Computed values

LDA run on SrCa2Zn2Ga2 [R-3m, rhombohedral], (11-20) facet, 11.2 Å film finished: work function = 2.9 eV
r2SCAN run on Ba2AgO4 [I4/mmm, tetragonal], (001) facet, 12.9 Å film finished: work function = 3.5 eV
SOGGA run on MoRh4Pt4 [I4/mmm, tetragonal], (100) facet, 8.2 Å film finished: work function = 5.2 eV
MS0 run on Rb2CoF4 [I4/mmm, tetragonal], (001) facet, 20.5 Å film (remark: doubtful) finished: work function = 2.3 eV
r2SCAN-L run on SrZn [Pnma], (001) surface, 15.5 Å film finished: work function = 2.7 eV
HSE12 run on Ta2RuFe3 [P63/mmc], (10-10) surface, 12.4 Å film (remark: doubtful) finished: work function = 4.2 eV
PBEsol run on CaPdIn2 [Cmcm, orthorhombic], (001) facet, 3.9 Å film finished: work function = 3.7 eV
HSE06 run on Sc2FePt, (110) film, about 11 Å thick (remark: doubtful: the result may owe much to the strain of another method's geometry) finished: work function = 4.1 eV